DFT results

With PBEsol ΔSCF on r²SCAN+rVV10 geometries, we obtain for a C atom (bonded to 3 H and C; one of 2 alike) of intact adsorbed AlMe2(OiPr) on bare anatase TiO2(101) (coverage 0.86 per nm²) (remark: not checked against measurements) a core-level C 1s binding-energy shift (relative to C bonded to 3 H and C in gaseous AlMe2(OiPr)) of -0.59 eV.